Relaxed structures from a DFT study of CHC(O)O adsorbed on Pt(111)

They can include metastable forms and reference structures, such as a clean host or a free molecule. Learned potentials proposed many of the starting structures, and made any amorphous part.

A slab (C2HO2Pt76), relaxed in rev-vdW-DF2 with the first 38 atoms held:
81
Lattice="12.1874 0 0 -6.0937 10.5546 0 0 0 22.5" pbc="T T F"
Pt 0 0 6
Pt 4.811 0.555 6
Pt 9.622 1.111 6
Pt 2.245 1.667 6
Pt 7.056 2.222 6
Pt -0.321 2.777 6
Pt 4.49 3.333 6
Pt 9.301 3.889 6
Pt 1.924 4.444 6
Pt 6.735 5 6
Pt -0.641 5.555 6
Pt 4.169 6.111 6
Pt -3.207 6.666 6
Pt 1.604 7.222 6
Pt 6.414 7.777 6
Pt -0.962 8.333 6
Pt 3.849 8.888 6
Pt -3.528 9.444 6
Pt 1.283 9.999 6
Pt 3.207 0.37 8.283
Pt 8.018 0.926 8.283
Pt 0.641 1.481 8.283
Pt 5.452 2.037 8.283
Pt 10.263 2.592 8.283
Pt 2.886 3.148 8.283
Pt 7.697 3.703 8.283
Pt 0.321 4.259 8.283
Pt 5.132 4.814 8.283
Pt -2.245 5.37 8.283
Pt 2.566 5.925 8.283
Pt 7.377 6.481 8.283
Pt 0 7.036 8.283
Pt 4.811 7.592 8.283
Pt -2.566 8.147 8.283
Pt 2.245 8.703 8.283
Pt -5.132 9.258 8.283
Pt -0.321 9.814 8.283
Pt 4.49 10.369 8.283
Pt 1.616 0.181 10.537
Pt 6.407 0.747 10.528
Pt 11.228 1.288 10.518
Pt 3.844 1.856 10.541
Pt 8.657 2.413 10.538
Pt 6.075 3.525 10.541
Pt 8.34 5.183 10.541
Pt 5.771 6.293 10.528
Pt -4.146 7.949 10.539
Pt 5.466 9.065 10.528
Pt -1.915 9.62 10.531
Pt 2.887 10.187 10.537
Pt 1.292 2.97 10.557
Pt -1.279 4.082 10.556
Pt 3.496 4.63 10.581
Pt 0.961 5.732 10.577
Pt -1.578 6.823 10.581
Pt 3.195 7.405 10.563
Pt 0.652 8.506 10.562
Pt 4.808 0.58 12.831
Pt 9.619 1.123 12.829
Pt 2.251 1.659 12.838
Pt 7.05 2.245 12.826
Pt -0.342 2.719 12.784
Pt 4.478 3.351 12.845
Pt 9.294 3.895 12.836
Pt 6.751 5.009 12.832
Pt 4.218 6.118 12.821
Pt -3.179 6.667 12.847
Pt 6.441 7.783 12.826
Pt -0.977 8.367 12.826
Pt 3.892 8.922 12.813
Pt -3.518 9.445 12.835
Pt 1.278 10.061 12.817
Pt -6.072 10.548 12.825
Pt 1.642 7.309 12.869
Pt 1.925 4.454 12.981
Pt -0.625 5.555 12.981
C 0.636 4.968 14.5
O 1.609 7.18 14.895
H 0.265 4.115 15.089
C 1.122 6.065 15.413
O 1.058 5.903 16.622

A slab (C2HO2Pt76), relaxed in rev-vdW-DF2 with the first 38 atoms held:
81
Lattice="12.1874 0 0 -6.0937 10.5546 0 0 0 22.5" pbc="T T F"
Pt 0 0 6
Pt 4.811 0.555 6
Pt 9.622 1.111 6
Pt 2.245 1.667 6
Pt 7.056 2.222 6
Pt -0.321 2.777 6
Pt 4.49 3.333 6
Pt 9.301 3.889 6
Pt 1.924 4.444 6
Pt 6.735 5 6
Pt -0.641 5.555 6
Pt 4.169 6.111 6
Pt -3.207 6.666 6
Pt 1.604 7.222 6
Pt 6.414 7.777 6
Pt -0.962 8.333 6
Pt 3.849 8.888 6
Pt -3.528 9.444 6
Pt 1.283 9.999 6
Pt 3.207 0.37 8.283
Pt 8.018 0.926 8.283
Pt 0.641 1.481 8.283
Pt 5.452 2.037 8.283
Pt 10.263 2.592 8.283
Pt 2.886 3.148 8.283
Pt 7.697 3.703 8.283
Pt 0.321 4.259 8.283
Pt 5.132 4.814 8.283
Pt -2.245 5.37 8.283
Pt 2.566 5.925 8.283
Pt 7.377 6.481 8.283
Pt 0 7.036 8.283
Pt 4.811 7.592 8.283
Pt -2.566 8.147 8.283
Pt 2.245 8.703 8.283
Pt -5.132 9.258 8.283
Pt -0.321 9.814 8.283
Pt 4.49 10.369 8.283
Pt 6.398 0.733 10.527
Pt 3.832 1.848 10.542
Pt 8.658 2.399 10.532
Pt 6.098 3.51 10.525
Pt 3.521 4.615 10.536
Pt 8.36 5.167 10.539
Pt 0.942 5.728 10.532
Pt 5.777 6.28 10.52
Pt -1.608 6.828 10.539
Pt 3.189 7.385 10.525
Pt 0.613 8.511 10.533
Pt 5.436 9.065 10.536
Pt 2.865 10.171 10.54
Pt 1.576 0.199 10.594
Pt 11.213 1.29 10.569
Pt 1.26 2.957 10.553
Pt -1.264 4.022 10.605
Pt -4.162 7.977 10.584
Pt -1.968 9.622 10.582
Pt 4.818 0.58 12.817
Pt 9.527 1.099 12.833
Pt 2.355 1.82 12.85
Pt 7.058 2.223 12.832
Pt 4.559 3.372 12.832
Pt 1.927 4.517 12.816
Pt 6.757 4.987 12.825
Pt -0.658 5.531 12.849
Pt 4.16 6.103 12.831
Pt -3.202 6.626 12.833
Pt 1.545 7.209 12.833
Pt 6.393 7.695 12.808
Pt -0.987 8.315 12.837
Pt 3.712 8.81 12.827
Pt 1.218 9.986 12.836
Pt 5.863 10.402 12.822
Pt 9.334 3.844 12.858
Pt -3.554 9.483 12.92
Pt -0.262 2.675 13.058
C 1.078 1.797 14.411
C 0.926 0.338 14.799
O -4.1 10.153 14.903
O 5.847 10.439 15.043
H 1.262 2.49 15.247
